First-principles data

isolated slab with 8 metal-atom layers built from bulk P42/nmc ZrO$_{2}$ in the (100) orientation, Miller indices refer to a 3.6 × 3.6 × 5.2 Å cell, 2×1 supercell, clean surfaces; one-shot HSE06 on r²SCAN+rVV10 orbitals and geometries (remark: not checked against measurements; it may have no barrier to the lower form; only metastable; the k-mesh can miss a band edge); electron affinity (E$_{vac}$ − bulk E$_{C}$), higher-E$_{vac}$ face: 3.29 eV; EA (bulk band edge, lower-vacuum-level surface): 1.95 eV